formula & system & functional & remark & result \\
\hline
S adatom on the mixed Ni/Si-terminated NiSi(111) surface & axes b < a < c, 1.3 S atoms/nm², most stable site & rev-vdW-DF2 & - & vibrational frequency of S in the fixed host (lowest of three modes) 109 cm⁻¹; vibrational frequency of S in the fixed host (middle of three modes) 214 cm⁻¹; vibrational frequency of S in the fixed host (highest of three modes) 304 cm⁻¹ \\
rearranged model of amorphous InGaZnO4 with OH termination in which bromine replaces 6.9 OH groups per square nanometer & removal of one surface atom as InBr3(g), 1.16 nm² cell & HSE06//r2SCAN+rVV10 & not checked against measurements; a rebuilt layer, which a real surface needn't reach; an upper bound; one patch of a glass that a learned potential made & removal energy (at the easiest site found, with any ligands taken from the surface) 2.73 eV \\
B-decorated Σ11 (113)[1-10] STGB of FCC Ir & interstitial, 1.17 solute atoms per nm² & r2SCAN + Landauer transport & this method missed its lab check on pure metals' clean boundaries; may not be converged & specific resistance added to the clean boundary's 0.001 fΩ m²; specific resistance 0.285 fΩ m²; mean electron reflection probability 36.8 %; Landauer conductance per area 1.288 ×10¹⁵ S/m² \\
bond scission of adsorbed RuH(PF3)2 that gives Ru(PF3)2* and H* on ruthenium (0001) & - & rev-vdW-DF2 & - & Ru-H distance in the transition state (breaking bond) 2.56 Å; magnitude of the transition state's imaginary frequency (rigid slab) 390 cm-1; net Bader charge on the adsorbate in the transition state -0.39 e; zero-point correction to the forward barrier 0.00 eV \\
H-terminated Ge(111) (one H per surface Ge atom) & etch step (*Ge)3GeH + H2(g) → (*Ge)2GeH2 + *GeH (H2 breaking the Ge-Ge back bond), 1.25 nm² cell & transition-state theory on RPBE//r2SCAN+rVV10 & r2SCAN+rVV10 missed its lab check on barriers & log10 of the rate of crossing the barrier in s⁻¹ (from the gas at 1 Torr, per free site, 25 °C) -43.7; log10 of the rate of crossing the barrier in s⁻¹ (from the gas at 1 Torr, per free site, 250 °C) -23.0; log10 of the rate of crossing the barrier in s⁻¹ (from the gas at 1 Torr, per free site, 600 °C) -11.9 \\
polar orthorhombic (Pca21) HfO2 with Co on 6.25% of the cation sites and compensating vacancies on 3.12% of the O sites & stress-free, one quasi-random Hf30Co2O62 cell, uniform polarization reversal with the polar and spacer layers swapping roles & LDA & not checked against measurements & switching barrier 69.0 meV per formula unit; energy of the reversed state relative to the start, with the dopants left in place 43.6 meV per formula unit; spontaneous polarization (half the charge switched along c) 51.0 μC/cm² \\
amorphous In-Ga-Zn oxide (In:Ga:Zn = 4:1:1) & Zn atom (bonded to 4 O at 1.92 to 2.15 Å), defect-free, quenched sample 2 & r2SCAN & such values missed their lab check; a learned potential made the glass; the sign means little, as η is near 1 & quadrupole coupling C_Q of ⁶⁷Zn -15.7 MHz; field-gradient asymmetry η 0.95 \\
Nb(110) with 0.8 Cl per nm² on its terrace & etch step *NbOCl + *Cl → NbOCl2(g) (the Nb is an adatom, and takes Cl from the terrace), 1.23 nm² cell & rev-vdW-DF2//r2SCAN+rVV10 & not checked against measurements & reaction energy (to the adsorbed products, before desorption) 0.27 eV \\